Simulation summary

CaCoN (P4/mmm, #123), transition: Néel by r2SCAN linear response, Monte Carlo -> Néel temperature by linear response 595 K
K6Na3Rh2O9 (P-1, #2) by r2SCAN -> density 3.25 g/cm³, energy above competing phases 55 meV/atom, cohesive energy 3.52 eV/atom
Cs3Mg2Cl7 (I4/mmm, #139) by PBE -> density 3.18 g/cm³, energy above competing phases 22 meV/atom, cohesive energy 3.25 eV/atom
Li4CoF7 (F-43m, #216) by r2SCAN+U -> net magnetic moment 0.00 μB/atom
YMgSi (Pnma, #62) by r2SCAN -> formation energy -0.59 eV/atom
Mn7O8(AsO4) (F-43m, #216) by r2SCAN -> formation energy -1.89 eV/atom
Cs4SnF6 (Cm, #8) by HSE06 -> computed least direct gap 4.85 eV
KTi2F9 (P4/mmm, #123) by r2SCAN -> volume 19.4 Å³/atom